Calculated properties

Q: What does GGA-PBEsol give for an ordered Sn0.5Si0.5O2(110) slab (space group No. 20) (10.2 Å slab)?
A: The electron affinity is 5.83 eV.

Task: estimate the GGA-PBE result for an ordered Sn0.5Si2.5C(010) slab (space group No. 8) (3.6 Å slab).
Answer: electron affinity 4.13 eV

Task: estimate the PBE0@PBE result for a Mg6SeTe5(10-10) slab (space group No. 164) (3.6 Å slab).
Answer: electron affinity 3.39 eV

Task: estimate the r²SCAN result for an ordered Hf0.5Ti0.5O2(100) slab (space group No. 12) (6.0 Å slab).
Answer: electron affinity 3.86 eV